{"formula": "substitutional Rh at a site 2.2 Å below the Ti(0001) surface", "xc": "RPBE on rescaled rev-vdW-DF2 geometries", "remark": "the same calculation in rev-vdW-DF2 missed its lab check on pure metals; magnetic, but relaxed without spin", "E_f(Rh_Ti) with respect to solid Rh and Ti [eV]": -0.92, "segregation energy E_seg with respect to the same type of site at a depth of 4.5 Å (negative if this site is favoured) [eV]": 0.07}
{"formula": "entrance-channel complex of the gas-phase W(CH3)6 + HCOOH → W(HCOO)(CH3)5 + CH4 protolysis", "case": "2S+1 = 1", "xc": "r²SCAN-D4//ωB97X-D3(BJ)", "remark": "not checked against measurements", "enthalpy relative to the separated reactants at 298 K [kJ mol⁻¹]": -15.7}
{"formula": "gaseous ZrCl4", "case": "name: zirconium tetrachloride", "xc": "binary-encounter-Bethe (BEB) theory on G0W0 levels//ωB97X-D3(BJ)", "remark": "not checked against measurements", "peak total electron-impact ionisation cross-section [Å²]": 17.3, "electron energy at the peak of the ionisation cross section [eV]": 70}
{"formula": "a-GaZnO (Ga:Zn = 1:1)", "case": "Zn atom (bonded to 4 O; 3.46 Å from the defect) at an O vacancy (charge 0; the missing O was bonded to 2 Ga and 1 Zn; nearest metals Ga at 1.2 Å, Ga at 1.6 Å, Zn at 2.1 Å, Zn at 2.8 Å and Ga at 3.2 Å)", "xc": "r2SCAN", "remark": "such values missed their lab check; a learned potential made the glass", "⁶⁷Zn quadrupolar coupling constant C_Q [MHz]": -28.3, "quadrupolar asymmetry": 0.80}
{"formula": "Al7 B1 N8", "sg": "Cm", "case": "point defect Pt(Al), ordered alloy, Wyckoff position 4b, coordinated by 4 N at an average distance of 1.90 Å", "xc": "DD-RSH-CAM", "nearest-neighbour Pt–N distance, charge state 0 [Å]": 2.06, "platinum displacement from the lattice site in the 0 charge state [Å]": 0.53, "nearest-neighbour Pt–N distance, charge state -1 [Å]": 2.06, "platinum displacement from the lattice site in the -1 charge state [Å]": 0.67, "nearest-neighbour Pt–N distance, charge state -3 [Å]": 2.07, "platinum displacement from the lattice site in the -3 charge state [Å]": 0.68}
{"formula": "IGZO", "sg": "R3m", "case": "point defect Sr(Ga), ordered host, defect charge -1, defect density 1E20/cm³, carrier scattering of phonons omitted, direction-averaged", "xc": "r²SCAN + T-matrix and Boltzmann transport", "remark": "this method missed its lab check on dopants that give free carriers; the defect's scattering is probably a little low; the real, disordered material conducts heat much less well", "κ_lat at 300 K with the defect modeled as a pure force-constant perturbation [W/m-K]": 18.5}
{"formula": "zinc(II) sulfide", "sg": "F-43m", "case": "Zn-site S in the core of the 30° Zn-core Shockley partial, Burgers vector 1/6⟨112⟩, line along ⟨110⟩, glide plane (111), core structure: glide set, unreconstructed, one defect per 15.2 Å of line", "xc": "r2SCAN", "distance between S and its closest neighboring atom at the core, charge -2 [Å]": 2.08, "Löwdin charge on S at the dislocation core in charge state -2 [e]": -0.50, "distance of the lowest-energy site from the dislocation core centre, charge state -2 [Å]": 1.1, "Voronoi excess volume, before segregation, of its most favourable core site at charge -2 [%]": 14.1}
{"formula": "aminated monoclinic HfO2(001) with 3.8 bridging NH2 and 3.8 bridging OH per nm²", "case": "band of the bend of OH bonded to two Hf and Mo (the higher in wavenumber of 2 such; one mode per cell) at the reacting site after the step N-H* + MoO2Cl2 → N-MoO2Cl* + HCl, simulation cell of 1.1 nm²", "xc": "PBEsol", "remark": "such values missed their lab check in r2SCAN+rVV10; the product may have lower forms", "harmonic frequency [cm^-1]": 907}
{"formula": "bilayer ZnBr2 on ZrS2 (CdI2-type, parallel, AbC AbC)", "case": "site order bottom to top, uppercase = anion, coherently strained layers", "xc": "HSE06 on r²SCAN+rVV10 geometries", "remark": "not checked against measurements", "E_VBM(Γ) − E_vac (top side) [eV]": -7.094, "VBM weight on layer 1 from the bottom [%]": 100, "VBM weight on layer 2 from the bottom [%]": 0.00, "M-point conduction-band minimum (CBM) measured from the upper-surface vacuum level [eV]": -5.013, "layer-resolved CBM weight (layer 1, numbered bottom to top) [%]": 100, "layer-resolved CBM weight (layer 2, numbered bottom to top) [%]": 0.00}
{"formula": "a-InZnO (In:Zn = 2:1)", "case": "O atom (bonded to 3 In and 1 Zn; 3.54 Å from the defect) at interstitial H (charge +1; as a hydroxyl; nearest metals In at 2.6 Å, In at 2.7 Å, In at 2.7 Å, Zn at 2.8 Å and In at 2.9 Å)", "xc": "HSE06 on r²SCAN geometries", "remark": "such values missed their lab check; a learned potential made the glass; includes a lasting rearrangement of the glass", "oxygen-17 quadrupolar coupling C_Q [MHz]": 1.32}
{"formula": "clean Al(111)", "case": "ordered monolayer of the phosphonic acid C8H19O3P (R-PO(OH)2 → RPO3H* + ½ H2, R = octyl)", "xc": "optB88-vdW on rev-vdW-DF2 geometries", "remark": "not checked against measurements; a thicker slab binds a little more weakly; a small difference, which magnifies errors", "reaction energy per additional molecule as coverage goes from 3.63 to 4.15 nm⁻² (negative if favourable) [eV]": -3.2, "reaction energy per additional molecule as coverage goes from 4.15 to 4.84 nm⁻² (negative if favourable) [eV]": -3.2}
{"formula": "the reaction SiH3N(CH3)2* → N(CH3)2* + SiH3* on Si-terminated C54-TiSi2(111) precovered with 3.9 (Cp) per nm²", "case": "1.82 nm² cell", "xc": "harmonic transition-state theory on rev-vdW-DF2", "remark": "this method missed its lab check on clean surfaces' barriers; the layer has a lower arrangement that the search missed; the surface itself rearranges; the layer rearranges into a higher form than its reference, and a lower one may exist; getting through the layer probably has a higher barrier; may be too fast, as any rise to the separated fragments isn't counted", "log10(sr) at 300 °C, with sr the reactive sticking coefficient without blocking by the layer": -12.5}
{"formula": "SiH3(NMe2) adsorbed on Ge(111), with one Cl on each top Ge atom", "case": "molecular adsorbate, areal density 0.80 nm⁻²", "xc": "r²SCAN+rVV10", "net charge of the adsorbed species by Bader partitioning [e]": 0.07, "vacuum level shift upon adsorption [eV]": -0.22}
{"formula": "alpha-quartz germanium oxide", "case": "Hf(Ge)-Si(Ge) pair, charge +1, spin 1/2, about C1 symmetry, nucleus: O with 1 Si at 1.60 Å and 1 Ge at 1.76 Å, 2.53 Å from the atom with the most spin", "xc": "r²SCAN on HSE06 geometries", "remark": "HSE06, which gave the structure, may spread the hole too far; in a test radical the isotropic part was over 25% off the all-electron value", "isotropic ¹⁷O hyperfine constant A_iso [MHz]": -13.3, "uniaxial hyperfine constant b of the oxygen-17 nucleus (A∥ = a + 2b) [MHz]": -23.1}
{"formula": "(110)-oriented rutile SnO2 with a bare surface", "case": "ligand transfer O* + CF4 → O-CF3* + F*, which hands F to a top Sn atom (originally bonded to 5 O), cell area 1.29 nm²", "xc": "ωB97M-V//r²SCAN+rVV10", "remark": "not checked against measurements; sensitive to the slab's thickness", "activation energy Ea, referenced to the adsorbed state [eV]": 1.98, "relative energy of the transition state, with the separated reactants as zero [eV]": 1.50, "reverse barrier [eV]": 3.64, "largest cumulative energy rise between any state and a later one on the reaction pathway [eV]": 1.98}
{"formula": "a-InGaO (In:Ga = 1:2)", "case": "O atom (bonded to 1 In and 2 Ga; 3.32 Å from the defect) at an O vacancy (charge 0; the missing O was bonded to 1 In and 2 Ga; nearest metals Ga at 1.6 Å, In at 1.7 Å, Ga at 1.9 Å, Ga at 3.0 Å and Ga at 3.4 Å)", "xc": "HSE06 on r²SCAN geometries", "remark": "such values missed their lab check; a learned potential made the glass", "oxygen-17 quadrupolar coupling C_Q [MHz]": 5.60}